DFT results

crystal & space group & theory & remark & result \\
\hline
ZnNiFeGaO$_{5}$ & Pm & r2SCAN+U & - & largest atomic moment 3.97 μB; magnetisation 0.00 T; lead of parallel spins over the best other order -78 meV per magnetic atom \\
Mn$_{2}$Ta$_{9}$S$_{6}$ & P$\bar{6}$2m & r2SCAN+rVV10 & - & largest atomic moment 0.90 μB; magnetisation 0.00 T; size of the spin polarisation at Fermi level 0.00 %; lead of parallel spins over the best other order -7 meV per magnetic atom \\
MnNi$_{3}$Al$_{2}$ & P4/mmm & r2SCAN & the magnetic order is undecided & largest atomic moment 3.74 μB; magnetisation 0.00 T; size of the spin polarisation at Fermi level 0.00 %; lead of parallel spins over the best other order -2 meV per magnetic atom \\
Ru$_{2}$O$_{5}$ & C2/c & r2SCAN & - & largest atomic moment 0.96 μB; magnetisation 0.00 T; lead of parallel spins over the best other order -105 meV per magnetic atom \\